r2SCAN+rVV10 run on short-circuited TaN(111)/Hf₀.₅Zr₀.₅O₂(001)/TaN(111) capacitor with a polar Pca2_1 film and Ta-terminated electrodes, 6 cation planes thick, ordered alloy, rock-salt TaN strained to fit the film, abrupt single-domain model, polarization counted from cubic fluorite, at the interface that the polarization points away from (remark: not checked against measurements; an electrode reconstructed) finished: 2D density of O(film)···Ta(electrode) close contacts = 22.7 per nm², length of the shortest contact between oxygen in the film and tantalum in the electrode = 2.12 angstrom, avg. contact length, film O to electrode Ta = 2.19 angstrom, 2D density of Hf(film)···Ta(electrode) close contacts = 12.6 per nm², length of the shortest contact between hafnium in the film and tantalum in the electrode = 2.94 angstrom, avg. contact length, film Hf to electrode Ta = 3.48 angstrom